Simulation summary

[r²SCAN] Ag₄Au₇Zn (P-1): volume = 17.8 Å³/atom
[r2SCAN+U+rVV10] RbMn₂Br₆ (C2/m): volume = 34.2 Å³/atom
[r²SCAN] ScTiN (Pnma): volume = 14.2 Å³/atom
[r2SCAN+U] NaNi₂O₄ (Pc): volume = 11.0 Å³/atom
[r2SCAN+rVV10] PtIn₂Bi₂Se₂ (C2/m): volume = 26.5 Å³/atom
[r²SCAN] Mn₅Ga₂Al (I4/mmm): volume = 14.0 Å³/atom
[r2SCAN+U+rVV10] ZnNi₂O₃(O₂) (Pmmn): volume = 13.8 Å³/atom
[r²SCAN] NbVWMo₃ (P2₁/m): volume = 15.6 Å³/atom